First-principles data

When a substrate-free Hf0.5Zr0.5O2 film with a thickness of 6 cation layers, cut parallel to the (100) plane of the polar Pca21 crystal (polar axis c, Hf and Zr in alternate planes, 1×2 cell, bare, doped with 2 Lu for Hf and 1 O vacancy per 51 Å² cell, dopants in the middle layers) is calculated with r2SCAN+rVV10 (remark: not checked against measurements; includes a rearrangement of a face), the lutetium dissolution energy (bixbyite Lu2O3 in, monoclinic HfO2 out) is 0.539 eV per Lu.